First-principles data

Formula & Symmetry & System & Theory & Remark & Specific surface energy [J/m2] \\
\hline
VSnO$_{4}$ & I4$_{1}$md & (110) face, 13.9 Å thick film & r2SCAN+D3(BJ)-ATM & - & 1.21 \\
BaAg$_{2}$BSe$_{4}$ & I$\bar{4}$2m & (100) face, 13.6 Å thick film & HISS & doubtful: it includes the strain energy of another functional's geometry & 0.40 \\
Hf2PSe & R3m & (11-20) surface, 5.4 Å film & HSE06 & doubtful: it includes the strain energy of another functional's geometry & 1.22 \\
MnP-type IrSi & Pnma & (010) surface, 6.5 Å film & r²SCAN & - & 2.01 \\
CrAu$_{8}$Ag$_{2}$ & P$\bar{1}$ & (100) face, 9.8 Å thick film & HISS & not the ground state; doubtful: it includes the strain energy of another functional's geometry & 1.08 \\
Tl$_{5}$BiTe$_{4}$ & C2/m & (110) face, 8.8 Å thick film & r²SCAN & - & 0.23 \\
BaPdSn$_{3}$ & I4mm & (100) face, 4.9 Å thick film & PET-OMat-S (machine-learned potential) & - & 0.52 \\
YNiP2 & I-4m2 & (100) surface, 5.7 Å film & MACE-MPA-0 (machine-learned potential) & - & 1.58 \\
TaV$_{5}$C$_{4}$ & C2/m & (100) face, 12.3 Å thick film & WC & doubtful: it includes the strain energy of another functional's geometry & 2.73 \\
Ti$_{3}$NbC$_{2}$N$_{2}$ & R3m & (11$\bar{2}$0) face, 4.6 Å thick film & PET-MAD-S 1.6 (machine-learned potential) & - & 3.51 \\
Fe$_{3}$Pt$_{2}$Ni & P4/mmm & (110) face, 7.5 Å thick film & PBEsol & - & 2.53 \\
TaWN & P4/nmm & (100) face, 6.1 Å thick film & PBEsol & - & 3.63 \\
mixed-valence perovskite AuBr₃Cs & - & (100) surface plane, 15.3 Å thick layer & PET-OMat-S (machine-learned potential) & - & 0.06 \\
La$_{3}$Cu & Pnma & (100) face, 10.5 Å thick film & HISS & doubtful: it includes the strain energy of another functional's geometry & 0.81 \\
Cs$_{2}$GeCl$_{4}$Br$_{2}$ & I4/mmm & (101) face, 11.9 Å thick film & SCAN+rVV10 & doubtful: it includes the strain energy of another functional's geometry & 0.14 \\
Ru$_{2}$RhCo$_{3}$ & P3m1 & (11$\bar{2}$0) face, 6.6 Å thick film & MACE-MPA-0 (machine-learned potential) & - & 2.57 \\
PtNi$_{2}$B & Cmcm & (001) face, 10.5 Å thick film & HSE06 & doubtful: it includes the strain energy of another functional's geometry & 1.88 \\
CdHg$_{4}$SSe$_{4}$ & Imm2 & (100) face, 8.6 Å thick film & PBEsol & - & 0.22 \\
Ti2NbSi6 & C222 & (001) surface, 19.7 Å film & PBEsol & - & 2.18 \\
LaBiO$_{2}$Se & P2$_{1}$/m & (010) face, 4.1 Å thick film & HSE06 & - & 0.47 \\
calcium zinc oxysulfide & P6$_{3}$mc & (11$\bar{2}$0) face, 7.5 Å thick film & r²SCAN & - & 0.83 \\
Y$_{4}$Au$_{5}$In & P4/mmm & (110) face, 7.5 Å thick film & HSE03 & doubtful: it includes the strain energy of another functional's geometry & 0.92 \\
barium molybdate & P2$_{1}$/m & (001) face, 7.5 Å thick film & HSE06 & - & 0.23 \\
V$_{5}$Al$_{4}$ & I4/mmm & (110) face, 6.1 Å thick film & HISS & doubtful: it includes the strain energy of another functional's geometry & 2.03 \\
TlCdAsBr$_{6}$ & P312 & (11$\bar{2}$0) face, 6.9 Å thick film & SevenNet-l3i5 (machine-learned potential) & - & 0.03 \\
Li$_{2}$PbGeSe$_{4}$ & I$\bar{4}$2m & (100) face, 3.4 Å thick film & optB86b-vdW & doubtful: it includes the strain energy of another functional's geometry & 0.47 \\
CsBeF$_{3}$ & P2$_{1}$2$_{1}$2$_{1}$ & (001) face, 12.9 Å thick film & HSE06 & doubtful: it includes the strain energy of another functional's geometry & 0.11 \\
La$_{5}$NS$_{4}$ & R$\bar{3}$m & (11$\bar{2}$0) face, 7.9 Å thick film & PBEsol & - & 1.11 \\
CaCuPtGe2 & I-4m2 & (100) surface, 6.3 Å film & PET-OMAD-S (machine-learned potential) & - & 1.01 \\
GaAl$_{2}$PAs$_{2}$ & Immm & (100) face, 7.2 Å thick film & SevenNet-l3i5 (machine-learned potential) & - & 0.53 \\
CaMgAu$_{2}$ & P4/mmm & (110) face, 9.7 Å thick film & HSE06 & doubtful: it includes the strain energy of another functional's geometry & 0.65 \\
TiTa$_{2}$NbC$_{4}$ & I$\bar{4}$m2 & (100) face, 8.8 Å thick film & PET-OMat-S (machine-learned potential) & - & 1.25 \\